Simulation summary

* RhCl on Rh(111) with 6.0 preadsorbed CO per nm², in-plane cell area 1.01 nm²: rev-vdW-DF2 shortest bond from adsorbate Rh to surface Rh 2.53 Å, shortest bond from adsorbate Cl to surface Rh 2.40 Å, Rh-Cl bond length within the adsorbate 2.29 Å